Relaxed structures from a DFT study of a free-standing 1.9 nm thick (10-10) film of Pd2Al3 (P-3m1); 16 atomic layers, both faces Al-terminated

They can include metastable forms, forms that only their symmetry keeps from distorting, and reference structures, such as a clean host or a free molecule. Many lattices were held, and may come from another functional.

A film (16 Al and 10 Pd atoms), relaxed in PBEsol:
26
Lattice="4.2184 0 0 0 5.1589 0 0 0 33.3" pbc="T T F"
Al 2.109 0.332 7.61
Pd 0 0.727 8.711
Al 0 3.251 8.864
Al 2.109 1.793 10.042
Pd 2.109 4.308 9.96
Al 0 5.151 11.166
Pd 2.109 0.788 12.418
Al 2.109 3.318 12.41
Al 0 1.819 13.614
Pd 0 4.343 13.604
Al 2.109 5.136 14.838
Pd 0 0.805 16.035
Al 0 3.33 16.052
Al 2.109 1.829 17.248
Pd 2.109 4.354 17.265
Al 0 0.023 18.462
Pd 2.109 0.816 19.696
Al 2.109 3.34 19.686
Al 0 1.84 20.89
Pd 0 4.371 20.882
Al 2.109 0.008 22.134
Pd 0 0.85 23.34
Al 0 3.366 23.258
Al 2.109 1.908 24.436
Pd 2.109 4.432 24.589
Al 0 4.826 25.69

A film (16 Al and 10 Pd atoms), relaxed in r2SCAN:
26
Lattice="4.2184 0 0 0 5.1589 0 0 0 33.3" pbc="T T F"
Al 2.109 0.332 7.608
Pd 0 0.729 8.691
Al 0 3.252 8.87
Al 2.109 1.793 10.034
Pd 2.109 4.304 9.956
Al 0 5.152 11.159
Pd 2.109 0.799 12.413
Al 2.109 3.325 12.408
Al 0 1.821 13.615
Pd 0 4.339 13.602
Al 2.109 5.138 14.838
Pd 0 0.811 16.033
Al 0 3.332 16.054
Al 2.109 1.827 17.246
Pd 2.109 4.348 17.267
Al 0 0.02 18.462
Pd 2.109 0.82 19.698
Al 2.109 3.338 19.685
Al 0 1.834 20.892
Pd 0 4.36 20.887
Al 2.109 0.007 22.141
Pd 0 0.855 23.344
Al 0 3.365 23.266
Al 2.109 1.907 24.43
Pd 2.109 4.429 24.609
Al 0 4.827 25.692
